- HfZrPtSe3STe2 in Cm: r2SCAN+D3(BJ) (remark: doubtful: the cell and its end members may not have kept one structure) Hf2PtSe3STe2–Zr2PtSe3STe2 mixing energy (Cm endmembers as reference) -2.057 meV atom⁻¹